First-principles data

At the optB88-vdW level, the (100) IrPt3 surface [P4/nmm] (film 8.2 angstroms in thickness) shows an electron work function of 5.57 eV.

At the r²SCAN level, a film, in (100) orientation, of MgHf2Ni2 (roughly 7 angstroms thick, using the ordered phase's crystallographic axes, outermost hafnium atoms replaced by zirconium) shows an electron work function of 3.76 eV.

At the GGA-PBEsol level, the (110) HfPdAgIn surface [F-43m] (film 9.3 angstroms in thickness) shows an electron work function of 4.47 eV.

According to BEEF-vdW, the (001) Ni6AuZn5 surface [P2/m] (film 18.7 angstroms in thickness) (remark: doubtful: the cell's symmetry or starting geometry may have kept it from a lower structure) has an electron work function of 4.97 eV.